Task: estimate the HSE06 hybrid DFT result for a substitutional Si impurity at the Al site (Si_Al) in monoclinic ordered AgAlTe0.5Se1.5 (C2).
Answer: (1+/1-) transition level above the valence band 1.95 eV and (1+/1-) transition level below the conduction band 0.24 eV